LDA predicts that a 4-layer stack of BN in Ab Bc Cb Ba stacking (site order: bottom to top, uppercase = anion) (remark: not checked against measurements) has a valence band maximum with respect to the top-surface vacuum level of -5.835 eV and a conduction band edge Ec relative to the vacuum level on the upper side of -1.840 eV.

rev-vdW-DF2 with spin-orbit coupling predicts that a 5-layer stack of MoS2 in AbA BcB CbC BcB AbA stacking (site order: bottom to top, uppercase = anion) (remark: not checked against measurements) has a VBM at Γ relative to the vacuum level above of -5.484 eV, a layer 1 character of the valence-band maximum (bottom layer = 1) of 5 %, a layer 2 character of the valence-band maximum (bottom layer = 1) of 26 %, a layer 3 character of the valence-band maximum (bottom layer = 1) of 37 %, a layer 4 character of the valence-band maximum (bottom layer = 1) of 26 % and a layer 5 character of the valence-band maximum (bottom layer = 1) of 5 %.